crystal, system, functional, remark, result
InGaZnO4 (R3m) with Mg on 11.1% of the Zn sites (1.4×10²¹ cm⁻³), "crystal with Ga and Zn in separate layers, periodic array of neutral dopants, at the undoped r2SCAN lattice, no spin-orbit coupling", LAK on r2SCAN geometries, not checked against measurements, computed band gap of the undoped host 1.981 eV; computed gap between the doped cell's filled and empty bands (at the sampled k-points) 2.079 eV
SnO2 (P42/mnm) heavily doped with P to 1.1×10²¹ cm⁻³ (4.17% substitution of Sn), "periodic array of neutral dopants, at the undoped r2SCAN lattice, no spin-orbit coupling", TASK on r2SCAN geometries, not checked against measurements, computed band gap of the undoped host 2.653 eV
2H-phase MoSe2 (P63/mmc) with 1.56% N-for-Se substitution (dopant concentration 5.0×10²⁰ cm⁻³), "bulk layered crystal, periodic array of neutral dopants, at the undoped r2SCAN+rVV10 lattice, no spin-orbit coupling", TASK on r2SCAN+rVV10 geometries, not checked against measurements, computed band gap of the undoped host 1.223 eV
crystalline germanium (Fd-3m) with 6.8×10²⁰ cm⁻³ of boron impurities occupying 1.56% of the lattice sites, "periodic array of neutral dopants, at the undoped r2SCAN lattice, no spin-orbit coupling, conduction band edge taken at L", HSE06 on r2SCAN geometries, not checked against measurements; the band edge that is followed isn't the host's outermost in this method, computed band gap of the undoped host 0.734 eV
SiGe (F-43m) with P on 3.7% of the Si sites (8.7×10²⁰ cm⁻³), "ordered alloy, periodic array of neutral dopants, at the undoped r2SCAN lattice, no spin-orbit coupling", r²SCAN, not checked against measurements, computed band gap of the undoped host 0.774 eV
R3m phase of InGaZnO4 with germanium impurities occupying 6.25% of the zinc lattice sites (7.7×10²⁰ per cm³), "crystal with Ga and Zn in separate layers, periodic array of neutral dopants, at the undoped r2SCAN lattice, no spin-orbit coupling", r²SCAN, not checked against measurements, computed band gap of the undoped host 1.746 eV
"2H-MoTe2:P (P63/mmc, 6.25% Te-site substitution, [P] = 1.6×10²¹ cm⁻³)", "bulk layered crystal, periodic array of neutral dopants, at the undoped r2SCAN+rVV10 lattice, no spin-orbit coupling", TASK on r2SCAN+rVV10 geometries, not checked against measurements, computed band gap of the undoped host 1.085 eV
SnO2 (P42/mnm) heavily doped with Nb to 1.7×10²¹ cm⁻³ (6.25% substitution of Sn), "periodic array of neutral dopants, at the undoped r2SCAN lattice, no spin-orbit coupling", LAK on r2SCAN geometries, not checked against measurements, computed band gap of the undoped host 2.191 eV
"heavily beryllium-doped GaN (P63mc, 2.78% of the gallium replaced, 1.2×10²¹ dopant atoms/cm³)", "periodic array of neutral dopants, at the undoped r2SCAN lattice, no spin-orbit coupling", TASK on r2SCAN geometries, not checked against measurements, computed band gap of the undoped host 2.987 eV
F-43m SiGe host with carbon incorporated at 3.12% of the germanium lattice positions (7.3×10²⁰ cm⁻³), "ordered alloy, periodic array of neutral dopants, at the undoped r2SCAN lattice, no spin-orbit coupling", TASK on r2SCAN geometries, not checked against measurements, computed band gap of the undoped host 1.106 eV
"Te-substituted 4H-SiC (P63mc, 2.08% of C atoms replaced, dopant density 1.0×10²¹ cm⁻³)", "periodic array of neutral dopants, site beside 4 Si (hexagonal), at the undoped r2SCAN lattice, site symmetry m, no spin-orbit coupling", TASK on r2SCAN geometries, not checked against measurements, computed band gap of the undoped host 2.954 eV
F-43m SiGe host with bismuth incorporated at 3.12% of the silicon lattice positions (7.3×10²⁰ cm⁻³), "ordered alloy, periodic array of neutral dopants, at the undoped r2SCAN lattice, no spin-orbit coupling", LAK on r2SCAN geometries, not checked against measurements, computed band gap of the undoped host 1.112 eV
2H-phase MoTe2 (P63/mmc) with 3.12% Ta-for-Mo substitution (dopant concentration 4.1×10²⁰ cm⁻³), "bulk layered crystal, periodic array of neutral dopants, at the undoped r2SCAN+rVV10 lattice, no spin-orbit coupling", TASK on r2SCAN+rVV10 geometries, not checked against measurements, computed band gap of the undoped host 1.085 eV
"Lu-doped In2O3 (Ia-3, 9.5×10²⁰ cm⁻³, 3.12% of In sites substituted)", "periodic array of neutral dopants, site beside 6 O, at the undoped r2SCAN lattice, site symmetry 2, no spin-orbit coupling", HSE06 on r2SCAN geometries, not checked against measurements, computed band gap of the undoped host 2.587 eV
"P-doped Ge (Fd-3m, 3.12 at.% substitutional P, 1.4×10²¹ cm⁻³)", "periodic array of neutral dopants, at the undoped r2SCAN lattice, no spin-orbit coupling, conduction band edge taken at L", HSE06 on r2SCAN geometries, not checked against measurements; the band edge that is followed isn't the host's outermost in this method, computed band gap of the undoped host 0.733 eV
3C-SiC (space group F-43m) doped with 3.0×10²¹ cm⁻³ Sb occupying 6.25% of the C sites, "periodic array of neutral dopants, at the undoped r2SCAN lattice, no spin-orbit coupling", r²SCAN, not checked against measurements, computed band gap of the undoped host 1.720 eV